First-principles data

zincblende GaAs in F-43m, #216, S–vacancy defect pair (SAs–VGa), spin magnetic moments of 2 and 1 μB in charge states 0 and -1, respectively by DD-r2SCAN + one-dimensional multiphonon theory with HSE06 coupling (remark: the spin is unsure; from an extrapolated curve; near or past the s-wave limit, so it only shows fast capture; such values missed their lab check badly, and real capture can be far faster) -> direct multiphonon capture cross-section at 300 K (hole capture at charge -1) 1.6e-13 cm²
one Br atom on suspended single-layer hexagonal BN containing a one-ring (six-atom) vacancy with 6 edge atoms each passivated by a single H by transition-state theory on RPBE-D3(0) on r2SCAN+rVV10 geometries (remark: not checked against measurements; the atom probably desorbs more easily than it passes; rough, by a factor of ten or more; no tunnelling) -> log10 of the rate of crossing the barrier through the sheet in s⁻¹ (from where it lands, 25 °C) -7.5, log10 of the rate of crossing the barrier through the sheet in s⁻¹ (from where it lands, 400 °C) 3.0
monoclinic HfO2(-111) hydroxylated to 2.3 bridged and 2.3 terminal OH groups/nm², Cl atom (in Cl2P; bonded to P, and to Hf of the surface) of reacted PCl3 (split into Cl2P (on Hf and O) and Cl (on Hf)), 0.76 nm⁻² coverage by HSE06 ΔSCF on r2SCAN+rVV10 geometries (remark: its lab check passed, but had no case like this; other products may be lower) -> core-level Cl 2p3/2 binding energy (from the vacuum level of the adsorbate-free surface, calibrated to one measured line) 204.26 eV
ZrO2(-111) (monoclinic, clean surface), Cl atom (bonded to 3 Zr of the surface) of the adsorbed product of the step SiCl3* → SiCl2* + Cl* (earlier: Si2Cl6 dissociates at its bond to SiCl3; SiCl3 = trichlorosilyl), 0.75 nm⁻² coverage by r2SCAN+rVV10 (remark: the product may have lower forms) -> shortest bond length Cl-Zr (to the surface) 2.62 Å, longest bond length Cl-Zr (to the surface) 2.99 Å, height above the adsorbate-free surface's top heavy atom 0.4 Å